Computed values

| Formula | Symmetry | Method | Result |
|---|---|---|---|
| V₄Cr₃ | Cm, #8 | DFT (r2SCAN) | Drude plasma frequency 4.84 eV; rms band velocity at the Fermi level 3.27 ×10⁵ m/s; product of resistivity and mean free path 7.57 ×10⁻¹⁶ Ω m²; minimum unscreened plasma frequency 3.73 eV; largest intraband plasma frequency 5.92 eV; product of resistivity and electron mean free path along the most favourable axis 4.87 ×10⁻¹⁶ Ω m² |
| ScZrAuIn | P4mm, #99 | DFT (r2SCAN) | Drude plasma frequency 4.10 eV; rms band velocity at the Fermi level 4.16 ×10⁵ m/s; product of resistivity and mean free path 13.7 ×10⁻¹⁶ Ω m²; minimum unscreened plasma frequency 3.95 eV; largest intraband plasma frequency 4.38 eV; product of resistivity and electron mean free path along the most favourable axis 13.6 ×10⁻¹⁶ Ω m² |
| Rh2GeSi | P21/m | DFT (r2SCAN) | Drude plasma frequency 3.08 eV; rms band velocity at the Fermi level 3.59 ×10⁵ m/s; product of resistivity and mean free path 20.2 ×10⁻¹⁶ Ω m²; minimum unscreened plasma frequency 1.60 eV; largest intraband plasma frequency 4.39 eV; product of resistivity and electron mean free path along the most favourable axis 10.7 ×10⁻¹⁶ Ω m² |
| Rb3Sb2OCl10 | I4/mmm | r²SCAN+rVV10 | Drude plasma frequency 1.25 eV; rms band velocity at the Fermi level 2.52 ×10⁵ m/s; product of resistivity and mean free path 84.3 ×10⁻¹⁶ Ω m²; minimum unscreened plasma frequency 1.21 eV; largest intraband plasma frequency 1.33 eV; product of resistivity and electron mean free path along the most favourable axis 80.0 ×10⁻¹⁶ Ω m² |
| Sr₂AuZn₄Ga₃ | P-4m2, #115 | DFT (r2SCAN) | Drude plasma frequency 5.18 eV; rms band velocity at the Fermi level 6.77 ×10⁵ m/s; product of resistivity and mean free path 14.0 ×10⁻¹⁶ Ω m²; minimum unscreened plasma frequency 4.16 eV; largest intraband plasma frequency 5.62 eV; product of resistivity and electron mean free path along the most favourable axis 11.8 ×10⁻¹⁶ Ω m² |
| Ta6C5 | C2/m | DFT (r2SCAN) | Drude plasma frequency 3.87 eV; rms band velocity at the Fermi level 4.76 ×10⁵ m/s; product of resistivity and mean free path 17.0 ×10⁻¹⁶ Ω m²; minimum unscreened plasma frequency 3.37 eV; largest intraband plasma frequency 4.16 eV; product of resistivity and electron mean free path along the most favourable axis 15.3 ×10⁻¹⁶ Ω m² |
| Au₈In₂Ge | Immm, #71 | DFT (r2SCAN) | Drude plasma frequency 5.21 eV; rms band velocity at the Fermi level 7.95 ×10⁵ m/s; product of resistivity and mean free path 15.3 ×10⁻¹⁶ Ω m²; minimum unscreened plasma frequency 4.50 eV; largest intraband plasma frequency 6.16 eV; product of resistivity and electron mean free path along the most favourable axis 11.3 ×10⁻¹⁶ Ω m² |
| Rb₃Cu₂NiCl₉ | P-3m1, #164 | r²SCAN+U | Drude plasma frequency 1.37 eV; rms band velocity at the Fermi level 3.11 ×10⁵ m/s; product of resistivity and mean free path 84.7 ×10⁻¹⁶ Ω m²; minimum unscreened plasma frequency 1.31 eV; largest intraband plasma frequency 1.40 eV; product of resistivity and electron mean free path along the most favourable axis 83.4 ×10⁻¹⁶ Ω m² |
| WCoPt | Imm2 | DFT (r2SCAN) | Drude plasma frequency 3.61 eV; rms band velocity at the Fermi level 3.61 ×10⁵ m/s; product of resistivity and mean free path 15.5 ×10⁻¹⁶ Ω m²; minimum unscreened plasma frequency 3.03 eV; largest intraband plasma frequency 4.28 eV; product of resistivity and electron mean free path along the most favourable axis 10.9 ×10⁻¹⁶ Ω m² |
| Ti₄Pd₂Pt₃ | C2/m, #12 | DFT (r2SCAN) | Drude plasma frequency 2.29 eV; rms band velocity at the Fermi level 2.36 ×10⁵ m/s; product of resistivity and mean free path 24.9 ×10⁻¹⁶ Ω m²; minimum unscreened plasma frequency 1.91 eV; largest intraband plasma frequency 2.58 eV; product of resistivity and electron mean free path along the most favourable axis 19.4 ×10⁻¹⁶ Ω m² |
| CoPd | Pmma | DFT (r2SCAN) | Drude plasma frequency 6.26 eV; rms band velocity at the Fermi level 5.57 ×10⁵ m/s; product of resistivity and mean free path 8.90 ×10⁻¹⁶ Ω m²; minimum unscreened plasma frequency 6.01 eV; largest intraband plasma frequency 6.58 eV; product of resistivity and electron mean free path along the most favourable axis 7.57 ×10⁻¹⁶ Ω m² |
| TiIrPdAl | I-4m2, #119 | DFT (r2SCAN) | Drude plasma frequency 2.19 eV; rms band velocity at the Fermi level 3.06 ×10⁵ m/s; product of resistivity and mean free path 35.0 ×10⁻¹⁶ Ω m²; minimum unscreened plasma frequency 1.89 eV; largest intraband plasma frequency 2.69 eV; product of resistivity and electron mean free path along the most favourable axis 21.8 ×10⁻¹⁶ Ω m² |
| Y₈C₃O | R-3m, #166 | r²SCAN+rVV10 | Drude plasma frequency 2.70 eV; rms band velocity at the Fermi level 3.37 ×10⁵ m/s; product of resistivity and mean free path 23.3 ×10⁻¹⁶ Ω m²; minimum unscreened plasma frequency 1.57 eV; largest intraband plasma frequency 3.11 eV; product of resistivity and electron mean free path along the most favourable axis 17.5 ×10⁻¹⁶ Ω m² |
| BaIn₂Sn₉ | R-3m, #166 | DFT (r2SCAN) | Drude plasma frequency 4.57 eV; rms band velocity at the Fermi level 6.79 ×10⁵ m/s; product of resistivity and mean free path 17.0 ×10⁻¹⁶ Ω m²; minimum unscreened plasma frequency 4.41 eV; largest intraband plasma frequency 4.88 eV; product of resistivity and electron mean free path along the most favourable axis 15.6 ×10⁻¹⁶ Ω m² |
| In₁₅GaBi₄ | P4/mmm, #123 | r²SCAN+rVV10 | Drude plasma frequency 6.38 eV; rms band velocity at the Fermi level 9.75 ×10⁵ m/s; product of resistivity and mean free path 12.8 ×10⁻¹⁶ Ω m²; minimum unscreened plasma frequency 6.37 eV; largest intraband plasma frequency 6.39 eV; product of resistivity and electron mean free path along the most favourable axis 12.4 ×10⁻¹⁶ Ω m² |
| RhP₂ | Pnnm, #58 | DFT (r2SCAN) | Drude plasma frequency 3.67 eV; rms band velocity at the Fermi level 5.23 ×10⁵ m/s; product of resistivity and mean free path 19.6 ×10⁻¹⁶ Ω m²; minimum unscreened plasma frequency 3.12 eV; largest intraband plasma frequency 4.43 eV; product of resistivity and electron mean free path along the most favourable axis 13.3 ×10⁻¹⁶ Ω m² |
| La3Co | Cmcm | DFT (r2SCAN) | Drude plasma frequency 2.73 eV; rms band velocity at the Fermi level 2.70 ×10⁵ m/s; product of resistivity and mean free path 19.0 ×10⁻¹⁶ Ω m²; minimum unscreened plasma frequency 2.39 eV; largest intraband plasma frequency 3.14 eV; product of resistivity and electron mean free path along the most favourable axis 15.1 ×10⁻¹⁶ Ω m² |
| UCo | I2₁3, #199 | DFT (r2SCAN) | Drude plasma frequency 1.14 eV; rms band velocity at the Fermi level 1.06 ×10⁵ m/s; product of resistivity and mean free path 46.0 ×10⁻¹⁶ Ω m² |
| PbTaS₂ | P6₃/mmc, #194 | DFT (r2SCAN) | Drude plasma frequency 4.47 eV; rms band velocity at the Fermi level 7.44 ×10⁵ m/s; product of resistivity and mean free path 22.1 ×10⁻¹⁶ Ω m²; minimum unscreened plasma frequency 2.69 eV; largest intraband plasma frequency 5.14 eV; product of resistivity and electron mean free path along the most favourable axis 17.4 ×10⁻¹⁶ Ω m² |
| La₆Zn₇ | R-3m, #166 | DFT (r2SCAN) | Drude plasma frequency 3.01 eV; rms band velocity at the Fermi level 3.08 ×10⁵ m/s; product of resistivity and mean free path 18.3 ×10⁻¹⁶ Ω m²; minimum unscreened plasma frequency 2.88 eV; largest intraband plasma frequency 3.07 eV; product of resistivity and electron mean free path along the most favourable axis 18.3 ×10⁻¹⁶ Ω m² |
| Pr₂Ni₂Sn | Immm, #71 | DFT (r2SCAN) | Drude plasma frequency 3.19 eV; rms band velocity at the Fermi level 3.67 ×10⁵ m/s; product of resistivity and mean free path 19.4 ×10⁻¹⁶ Ω m²; minimum unscreened plasma frequency 2.96 eV; largest intraband plasma frequency 3.57 eV; product of resistivity and electron mean free path along the most favourable axis 16.6 ×10⁻¹⁶ Ω m² |
| PrRhIn | P-62m | DFT (r2SCAN) | Drude plasma frequency 3.33 eV; rms band velocity at the Fermi level 3.65 ×10⁵ m/s; product of resistivity and mean free path 17.6 ×10⁻¹⁶ Ω m²; minimum unscreened plasma frequency 2.81 eV; largest intraband plasma frequency 4.18 eV; product of resistivity and electron mean free path along the most favourable axis 11.4 ×10⁻¹⁶ Ω m² |
| LaHfIn6 | P4/mmm | DFT (r2SCAN) | Drude plasma frequency 5.01 eV; rms band velocity at the Fermi level 7.70 ×10⁵ m/s; product of resistivity and mean free path 16.7 ×10⁻¹⁶ Ω m²; minimum unscreened plasma frequency 4.88 eV; largest intraband plasma frequency 5.07 eV; product of resistivity and electron mean free path along the most favourable axis 16.0 ×10⁻¹⁶ Ω m² |
| YMg₁₄Mn | Amm2, #38 | DFT (r2SCAN) | Drude plasma frequency 4.11 eV; rms band velocity at the Fermi level 5.66 ×10⁵ m/s; product of resistivity and mean free path 18.1 ×10⁻¹⁶ Ω m²; minimum unscreened plasma frequency 3.08 eV; largest intraband plasma frequency 4.64 eV; product of resistivity and electron mean free path along the most favourable axis 14.7 ×10⁻¹⁶ Ω m² |